Computed values

LaAuZn2In (space group I-4m2) was studied in PBEsol, where its N(E) within ~0.2 eV of E_F equals 0.692 states/eV per atom, its Voigt–Reuss–Hill shear modulus equals 27.25 GPa, its polycrystalline Young's modulus (Hill) equals 73.90 GPa, its elastic tensor component C11 equals 102.2 GPa, its elastic tensor component C12 equals 69.30 GPa and its elastic tensor component C13 equals 78.94 GPa.
ZrSnGe2Si4O16 (space group Cm) was studied in rigid-ion Morse (force field), where its mean atomic volume equals 9.7 Å^3/atom.
The (110) surface of SrAuAg (space group Pnma) (4.0 Å film) was studied in r2SCAN+SOC, where its work function Φ equals 3.00 eV.
Within vdW-DF2, MnFe7 (space group I4/mmm) is found to have a N(E) within ~0.2 eV of E_F of 0.815 states/eV per atom, a spin polarization ratio near the Fermi energy of 37.99 % and a largest single-site spin moment (m_max) of 2.321 μ_B.